DFT results

pre-reaction adduct of RuH2(PF3)3 and N2O on the gas-phase oxygen-transfer pathway to RuH2(O)(PF3)3 + N2, singlet by ωB97X-D3(BJ) → ΔS(298 K, 1 bar) relative to separated reactants -155.8 J/(mol K), ruthenium–nitrogen interatomic distance for the additional bond joining the reactants 2.14 Å, order of the additional ruthenium-nitrogen bond between the two reacting species from Mayer analysis 0.17, sum of Hirshfeld charges on the atoms of the first reactant -0.09 e
reactant complex of the gas-phase abstraction NbH3Cp2 + CH3 → NbH2Cp2 + CH4, doublet by ωB97X-D3(BJ) → ΔS(298 K, 1 bar) relative to separated reactants -91.5 J/(mol K), sum of Hirshfeld charges on the atoms of the first reactant -0.01 e, sum of atomic spin populations over the first reactant 0.03